[r2SCAN+rVV10] clean (100) surface of CoO, top Co atom (originally bonded to 5 O), lateral cell area of 1.42 nm²: Bader charge of the Co atom = 1.30 e, shortest Co–surface bond length = 2.09 angstrom
[r2SCAN+rVV10] CoCl₂(10-14) facet, top Co atom (originally bonded to 5 Cl) carrying 2 NH3, lateral cell area of 1.49 nm²: Bader charge of the Co atom = 1.25 e, total Bader charge of the ligands = 0.22 e, outward shift of the Co atom = 0.29 angstrom, shortest Co–surface bond length = 2.38 angstrom, no. of Co-surface bonds left = 4
[r2SCAN+rVV10] Co(0001) with an adatom, added Co atom (originally bonded to 3 Co) carrying 1 tfac (tfac = trifluoroacetylacetonate), lateral cell area of 1.31 nm²: Bader charge of the Co atom = 0.60 e, total Bader charge of the ligands = -1.51 e, outward shift of the Co atom = 0.07 angstrom, shortest Co–surface bond length = 2.30 angstrom, no. of Co-surface bonds left = 4
[r2SCAN] AlN, Co on the Al site: net atomic charge of Co from Bader analysis, defect charge state +2 = 1.33 e, net atomic charge of Co from Bader analysis, defect charge state 0 = 1.34 e, net atomic charge of Co from Bader analysis, defect charge state -1 = 1.08 e, net atomic charge of Co from Bader analysis, defect charge state -2 = 0.64 e
[r2SCAN] Si, Co substitutional (remark: this charge state isn't settled; may be far off, from a poor partition): net atomic charge of Co from Bader analysis, defect charge state -1 = -0.72 e
[r2SCAN] GaP, Co at an interstitial site: net atomic charge of Co from Bader analysis, defect charge state +1 = 0.47 e, net atomic charge of Co from Bader analysis, defect charge state 0 = 0.14 e, net atomic charge of Co from Bader analysis, defect charge state -1 = -0.03 e
[r2SCAN] tetragonal TiPbO₃ (P4mm, no. 99), Co on the Pb site: net atomic charge of Co from Bader analysis, defect charge state +1 = 1.44 e
[r2SCAN] cubic BAs (F-43m, no. 216), Co at an interstitial site: net atomic charge of Co from Bader analysis, defect charge state +1 = 0.45 e, net atomic charge of Co from Bader analysis, defect charge state 0 = 0.24 e, net atomic charge of Co from Bader analysis, defect charge state -1 = 0.06 e
[r2SCAN] ordered Sc₀.₁₂₅Al₀.₈₇₅N (Cm, no. 8), Co on the Sc site, ordered alloy (remark: this charge state isn't settled): net atomic charge of Co from Bader analysis, defect charge state +1 = 1.46 e
[r2SCAN] ordered Hf₀.₅Zr₀.₅O₂ (Cmmm, no. 65), Co on the Zr site: net atomic charge of Co from Bader analysis, defect charge state +2 = 1.80 e, net atomic charge of Co from Bader analysis, defect charge state +1 = 1.79 e, net atomic charge of Co from Bader analysis, defect charge state 0 = 1.72 e, net atomic charge of Co from Bader analysis, defect charge state -2 = 1.42 e, net atomic charge of Co from Bader analysis, defect charge state -3 = 1.00 e